Calculations on the (101̄0) 180° domain wall in wurtzite Al₀.₈₃₃Ga₀.₁₆₇N (the zigzag inversion boundary IDB*, one random arrangement of 216 sites) with r2SCAN on r2SCAN+rVV10 geometries (remark: not checked against measurements) yield a wall energy of 261 mJ/m² and a mean barrier for uniform one-step translation of the domain wall without kinks or nuclei of 562 mJ/m².
With r²SCAN, we obtain for the 180-degree domain wall lying in (010) in ferroelectric Pca21 HfO₂ (with the tetragonal pattern reversed and the polar layers in register, which is locally Pbca, strained across the polar axis by +3% along a and 0% along b) (remark: not checked against measurements) a wall energy of 28.2 mJ/m², an E_m of the whole wall for one step, with O retained in its cation tetrahedron of 710.5 mJ/m² and a polarization change across the domain wall, O staying in its cation tetrahedron of 87.3 μC/cm2.
With r2SCAN+rVV10, we obtain for the (314̄0) 180° domain wall in wurtzite SiC (an IDB* with a kink every 3½ cells, whose step moves those kinks, at +4% biaxial strain across the polar axis) (remark: not checked against measurements) a wall energy of 430.2 mJ/m², a domain-wall migration barrier per unit area of 239.6 mJ/m², an activationless field for motion of the whole domain wall at 0 K of 33 MV/cm and a change in polarization across the domain wall of 353.5 μC/cm2.
Calculations on the 180-degree domain wall lying in (100) in ferroelectric Pca21 Hf₀.₅Zr₀.₅O₂ (with the tetragonal pattern reversed and the polar layers in register, cations ordered in planes that alternate along c, at -3% biaxial strain across the polar axis) with r2SCAN+rVV10 (remark: not checked against measurements) yield a wall energy of 103.4 mJ/m², a DW motion barrier, whole wall one step, O crossing the cation plane of 59.3 mJ/m², a change in P across the wall, with O moving through the cation plane of 130.0 μC/cm2 and an expansion normal to the domain wall of -6 pm.
Calculations on a 180° (101̄0) domain wall in the R3c phase of LiNbO₃ (the X wall, at +3% biaxial strain across the polar axis) with r²SCAN (remark: not checked against measurements) yield a wall energy of 187.3 mJ/m², a domain-wall migration barrier per unit area of 19.4 mJ/m² and a change in polarization across the domain wall of 158.5 μC/cm2.
With PBEsol, we obtain for the (101̄0) 180° domain wall in wurtzite BeO (the zigzag inversion boundary IDB*, at +2% biaxial strain across the polar axis) (remark: not checked against measurements) a wall energy of 202.8 mJ/m², a domain-wall migration barrier per unit area of 431.9 mJ/m² and a change in polarization across the domain wall of 235.9 μC/cm2.
Calculations on the 180-degree domain wall lying in (010) in ferroelectric Pca21 Hf₀.₉₈₂Si₀.₀₁₈O₂ (with the tetragonal pattern reversed and the polar layers in register, which is locally Pbca, one random arrangement of 168 sites) with r2SCAN+rVV10 (remark: not checked against measurements) yield a wall energy of -37 mJ/m² and a mean barrier for the wall to move one step, held flat (with oxygen staying in its cation tetrahedron) of 544 mJ/m².
With r2SCAN+rVV10, we obtain for the (101̄0) 180° domain wall in wurtzite Al₀.₇₄₁Ca₀.₁₃₀Si₀.₁₃₀N (the zigzag inversion boundary IDB*, one random arrangement of 216 sites) (remark: not checked against measurements) a wall energy of 163 mJ/m² and a mean barrier for uniform one-step translation of the domain wall without kinks or nuclei of 599 mJ/m².
Calculations on the (213̄0) 180° domain wall in wurtzite Ga₀.₅₀₀Sc₀.₅₀₀N (an IDB* with a kink every 2½ cells, whose step moves those kinks, one random arrangement of 216 sites) with r2SCAN on r2SCAN+rVV10 geometries (remark: not checked against measurements) yield a wall energy of 193 mJ/m².
With PBEsol, we obtain for the (314̄0) 180° domain wall in wurtzite ZnO (an IDB* with a kink every 3½ cells, whose step moves those kinks, at -4% biaxial strain across the polar axis) (remark: not checked against measurements) a wall energy of 227.6 mJ/m², a domain-wall migration barrier per unit area of 106.6 mJ/m² and a change in polarization across the domain wall of 207.0 μC/cm2.
With r2SCAN on r2SCAN+rVV10 geometries, we obtain for the (101̄0) 180° domain wall in wurtzite Al₀.₅₇₄Zn₀.₂₁₃Ti₀.₂₁₃N (the zigzag inversion boundary IDB*, one random arrangement of 216 sites) (remark: not checked against measurements) a wall energy of 205 mJ/m².
Calculations on the (101̄0) 180° domain wall in wurtzite Al₀.₈₇₀La₀.₁₃₀N (the zigzag inversion boundary IDB*, one random arrangement of 216 sites) with LDA on r2SCAN+rVV10 geometries (remark: not checked against measurements; the walls aren't all flat) yield a wall energy of 196 mJ/m² and a mean barrier for uniform one-step translation of the domain wall without kinks or nuclei of 537 mJ/m².
With PBEsol, we obtain for a 180° (112̄0) domain wall in the R3c phase of LiTaO₃ (the Y wall, at +1% biaxial strain across the polar axis) (remark: not checked against measurements) a wall energy of 63.9 mJ/m², a domain-wall migration barrier per unit area of 17.8 mJ/m² and a change in polarization across the domain wall of 113.1 μC/cm2.
With HSE06 on r2SCAN+rVV10 geometries, we obtain for the 180° domain wall on (10-10) in wurtzite Al0.500Sc0.250Y0.250N (the zigzag inversion boundary IDB*, one random arrangement of 216 sites) (remark: not checked against measurements) a wall energy of 147 mJ/m² and a mean barrier for uniform one-step translation of the domain wall without kinks or nuclei of 220 mJ/m².
Calculations on the 180-degree domain wall lying in (010) in ferroelectric Pca21 ZrO₂ (with the tetragonal pattern reversed and the polar layers in register, which is locally Pbca, strained across the polar axis by 0% along a and -3% along b) with r²SCAN (remark: not checked against measurements; a lower form on the path isn't counted) yield a wall energy of -51.3 mJ/m² and a DW motion barrier, whole wall one step, O crossing the cation plane of 138.0 mJ/m².
With PBEsol, we obtain for the (314̄0) 180° domain wall in wurtzite AlN (an IDB* with a kink every 3½ cells, whose step moves those kinks, at +3% biaxial strain across the polar axis) (remark: not checked against measurements) a wall energy of 237.4 mJ/m², a domain-wall migration barrier per unit area of 94.5 mJ/m² and a change in polarization across the domain wall of 237.9 μC/cm2.
Calculations on t-BaTiO₃, 180° domain wall, (110) wall plane (at -2% biaxial strain across the polar axis) with HSE06 on r2SCAN+rVV10 geometries (remark: not checked against measurements) yield a wall energy of 27.4 mJ/m².
Calculations on the (213̄0) 180° domain wall in wurtzite GaN (an IDB* with a kink every 2½ cells, whose step moves those kinks, at +5% biaxial strain across the polar axis) with PBEsol (remark: not checked against measurements) yield a wall energy of 262.9 mJ/m², a domain-wall migration barrier per unit area of 140.9 mJ/m² and a change in polarization across the domain wall of 234.3 μC/cm2.
Calculations on the (112̄0) 180° domain wall in wurtzite Al₀.₀₈₃Ga₀.₉₁₇N (the armchair inversion boundary, one random arrangement of 240 sites) with HSE06 on r2SCAN+rVV10 geometries (remark: not checked against measurements) yield a wall energy of 370 mJ/m² and a mean barrier for uniform one-step translation of the domain wall without kinks or nuclei of 327 mJ/m².
With HSE06 on r2SCAN+rVV10 geometries, we obtain for the 180° domain wall on (100) in polar orthorhombic (Pca21) Hf0.75Zr0.25O2 (with the tetragonal pattern kept and the polar layers in register, cations ordered with one Zr in each 12-atom cell) (remark: not checked against measurements; the cell's two walls differ) a wall energy of 206.4 mJ/m² and an E_m of the whole wall for one step, with O retained in its cation tetrahedron of 114.3 mJ/m².
Calculations on the 180-degree domain wall lying in (100) in ferroelectric Pca21 Zr₀.₇₅Hf₀.₂₅O₂ (with the tetragonal pattern kept and the polar layers shifted by half a cell, cations ordered with one Hf in each 12-atom cell) with HSE06 on r2SCAN+rVV10 geometries (remark: not checked against measurements; the cell's two walls may interact) yield a wall energy of 329.4 mJ/m² and an E_m of the whole wall for one step, with O retained in its cation tetrahedron of 1.9 mJ/m².
Calculations on the (112̄0) 180° domain wall in wurtzite Al₀.₉₁₇La₀.₀₈₃N (the armchair inversion boundary, one random arrangement of 240 sites) with PBEsol on r2SCAN+rVV10 geometries (remark: not checked against measurements) yield a wall energy of 224 mJ/m² and a mean barrier for uniform one-step translation of the domain wall without kinks or nuclei of 252 mJ/m².
With PBEsol, we obtain for the (101̄0) 180° domain wall in wurtzite GaP (the zigzag inversion boundary IDB*, at +3% biaxial strain across the polar axis) (remark: not checked against measurements; sensitive to the k-mesh) a wall energy of 184.6 mJ/m².
With PBEsol, we obtain for the (314̄0) 180° domain wall in wurtzite MgSe (an IDB* with a kink every 3½ cells, whose step moves those kinks) (remark: not checked against measurements) a wall energy of 81.6 mJ/m², a domain-wall migration barrier per unit area of 41.9 mJ/m² and a change in polarization across the domain wall of 99.9 μC/cm2.